Task: estimate the rev-vdW-DF2 result for γ-titanium monoaluminide.
Answer: lattice constant a 2.807 Å and lattice constant c 4.061 Å
Experimentally, TiAl (tetragonal P4/mmm) has a = 2.831, c = 4.067 Å (phase in multiphase Ta-doped Ti-Al alloy, XRD Rietveld refinement).

Q: What does RPBE give for Y2Mo4O15 in P21/c, No. 14?
A: The theoretical least direct gap is 3.41 eV.